Formula; System; Functional; Remark; a_iso(¹¹⁵In) [MHz]; Smallest-magnitude eigenvalue of the In-115 hyperfine matrix [MHz]; Middle eigenvalue of the In-115 hyperfine matrix (ordered by magnitude) [MHz]; ¹¹⁵In HFCC (largest-magnitude principal component) [MHz]
amorphous InGaZnO₄ with a low mass density of 5.53 g cm⁻³; "In atom (neighbours O at 2.11, 2.14, 2.18 and 2.24 Å; H at 1.85 Å; nearest metal Zn at 2.82 Å; 1.85 Å from the defect) at an O vacancy holding one H (charge 0; as H on metal; the missing O was bonded to 2 In and 1 Ga; nearest metals In at 1.7 Å, In at 2.1 Å, Ga at 2.9 Å, Zn at 3.0 Å and Ga at 3.1 Å)"; LAK on r2SCAN geometries; "not checked against measurements; a learned potential made the glass; it may ionize in a larger cell; the isotropic part lacks core polarization; this form is never the stable one in HSE06"; -39.9; 26.1; -68.5; -77.3